1. polar orthorhombic (Pca21) HfO2 with Mg on 3.12% of the cation sites and compensating vacancies on 1.56% of the O sites, (111) film at -1% biaxial strain, one quasi-random Hf31MgO63 cell, uniform polarization reversal with the polar and spacer layers swapping roles: r2SCAN meta-GGA (remark: not checked against measurements) energy difference between the reversed and initial states at fixed dopant positions 21.4 meV per formula unit, P_s along c (ΔP/2) 50.9 μC/cm2
2. Pca2₁ ZrO₂ with In on 3.12% and Nb on 3.12% of the cation sites, zero stress, single Zr₃₀InNbO₆₄ SQS cell, homogeneous polarization switching with polar and spacer layers interchanged: GGA-PBEsol (remark: not checked against measurements) energy difference between the reversed and initial states at fixed dopant positions -0.3 meV per formula unit, P_s along c (ΔP/2) 54.2 μC/cm2
3. polar Pca2₁ HfO₂ with cation-site Gd and anion-site F fractions of 3.12% and 1.56% respectively, zero stress, single Hf₃₁GdO₆₃F SQS cell, homogeneous polarization switching with polar and spacer layers interchanged: r2SCAN meta-GGA (remark: not checked against measurements) energy difference between the reversed and initial states at fixed dopant positions 15.2 meV per formula unit, P_s along c (ΔP/2) 50.6 μC/cm2
4. polar orthorhombic (Pca21) HfO₂ with Ce on 6.25% of the cation sites, zero stress, single Hf₃₀Ce₂O₆₄ SQS cell, homogeneous polarization switching with polar and spacer layers interchanged: DFT-LDA (remark: not checked against measurements) energy difference between the reversed and initial states at fixed dopant positions 0.0 meV per formula unit, P_s along c (ΔP/2) 54.1 μC/cm2
5. polar orthorhombic (Pca21) HfO2 with B on 12.5% of the cation sites and compensating vacancies on 3.12% of the O sites, stress-free, one quasi-random Hf28B4O62 cell, uniform polarization reversal with oxygen crossing the cation planes, through Pbcm: GGA-PBEsol (remark: not checked against measurements) energy difference between the reversed and initial states at fixed dopant positions -8.5 meV per formula unit, P_s along c (ΔP/2) 79.4 μC/cm2
6. polar orthorhombic (space group No. 29) ZrO₂ with Al on 6.25% of cation sites, compensating V_O on 1.56% and uncompensated V_O on 1.56% of O sites, zero stress, one Zr₃₀Al₂O₆₂ SQS supercell, coherent switching path through the t-phase: r2SCAN meta-GGA (remark: not checked against measurements) energy difference between the reversed and initial states at fixed dopant positions 59.6 meV per formula unit, P_s along c (ΔP/2) 46.3 μC/cm2
7. polar orthorhombic (space group No. 29) ZrO₂ co-substituted with Gd (6.25% of cation sites) and Ge (3.12% of cation sites) plus compensating O-site vacancies (1.56% of O sites), zero stress, one Zr₂₉Gd₂GeO₆₃ SQS supercell, coherent switching path through the t-phase: r2SCAN meta-GGA (remark: not checked against measurements) energy difference between the reversed and initial states at fixed dopant positions 24.2 meV per formula unit, P_s along c (ΔP/2) 41.8 μC/cm2
8. polar orthorhombic (Pca21) HfO₂ with Al on 6.25% of the cation sites and compensating vacancies on 1.56% of the O sites, (001) thin film, in-plane biaxial strain 0%, one Hf₃₀Al₂O₆₃ quasirandom supercell, homogeneous ferroelectric switching with the path passing through the tetragonal polymorph: r2SCAN meta-GGA (remark: not checked against measurements; the tetragonal structure is distorted) energy difference between the reversed and initial states at fixed dopant positions 36.6 meV per formula unit, P_s along c (ΔP/2) 42.6 μC/cm2
9. polar orthorhombic (Pca21) Hf₀.₅Zr₀.₅O₂ with Ce on 6.25% of the cation sites, (001) film, +1% biaxial strain, Hf₁₅Zr₁₅Ce₂O₆₄ SQS cell, homogeneous polarization switching with polar and spacer layers interchanged: DFT-LDA (remark: not checked against measurements) energy difference between the reversed and initial states at fixed dopant positions -0.2 meV per formula unit, P_s along c (ΔP/2) 50.8 μC/cm2
10. polar orthorhombic (Pca21) HfO₂ with Al on 6.25% of the cation sites and compensating vacancies on 1.56% of the O sites, zero stress, single Hf₃₀Al₂O₆₃ SQS cell, homogeneous polarization switching with polar and spacer layers interchanged: r2SCAN+rVV10 (remark: not checked against measurements) energy difference between the reversed and initial states at fixed dopant positions 23.3 meV per formula unit, P_s along c (ΔP/2) 44.9 μC/cm2
11. polar Pca2₁ Hf₀.₅Zr₀.₅O₂ with cation-site Sc and anion-site F fractions of 6.25% and 3.12% respectively, zero stress, single Hf₁₅Zr₁₅Sc₂O₆₂F₂ SQS cell, homogeneous polarization switching with polar and spacer layers interchanged: GGA-PBEsol (remark: not checked against measurements) energy difference between the reversed and initial states at fixed dopant positions 34.9 meV per formula unit, P_s along c (ΔP/2) 52.2 μC/cm2
12. Pca2₁ ZrO₂ with Al on 6.25% and Ta on 6.25% of the cation sites, zero stress, single Zr₂₈Al₂Ta₂O₆₄ SQS cell, homogeneous polarization switching with polar and spacer layers interchanged: r2SCAN meta-GGA (remark: not checked against measurements) energy difference between the reversed and initial states at fixed dopant positions 7.3 meV per formula unit, P_s along c (ΔP/2) 40.0 μC/cm2
13. polar orthorhombic (Pca21) Hf₀.₅Zr₀.₅O₂ with Si on 6.25% of the cation sites, zero stress, one Hf₁₅Zr₁₅Si₂O₆₄ SQS supercell, coherent switching path through the t-phase: r2SCAN+rVV10 (remark: not checked against measurements; the tetragonal structure is distorted) energy difference between the reversed and initial states at fixed dopant positions 2.6 meV per formula unit, P_s along c (ΔP/2) 41.7 μC/cm2
14. polar orthorhombic (Pca21) ZrO2 with B on 12.5% of the cation sites and compensating vacancies on 3.12% of the O sites, stress-free, one quasi-random Zr28B4O62 cell, uniform polarization reversal through the tetragonal structure: r2SCAN+rVV10 (remark: not checked against measurements; the polar phase is strongly distorted; the tetragonal structure is distorted) energy difference between the reversed and initial states at fixed dopant positions 19.6 meV per formula unit, P_s along c (ΔP/2) 39.7 μC/cm2
15. polar orthorhombic (Pca21) ZrO₂ with Ce on 6.25% of the cation sites, (111) film, +3% biaxial strain, Zr₃₀Ce₂O₆₄ SQS cell, homogeneous polarization switching with polar and spacer layers interchanged: r2SCAN meta-GGA (remark: not checked against measurements) energy difference between the reversed and initial states at fixed dopant positions 0.0 meV per formula unit, P_s along c (ΔP/2) 36.0 μC/cm2
16. polar orthorhombic (Pca21) Hf₀.₅Zr₀.₅O₂ with Ti on 6.25% of the cation sites, (001) thin film, in-plane biaxial strain +3%, one Hf₁₅Zr₁₅Ti₂O₆₄ quasirandom supercell, homogeneous ferroelectric switching with the path passing through the tetragonal polymorph: DFT-LDA (remark: not checked against measurements; the tetragonal structure is no minimum here, so the path may pass by others) energy difference between the reversed and initial states at fixed dopant positions 2.8 meV per formula unit, P_s along c (ΔP/2) 43.7 μC/cm2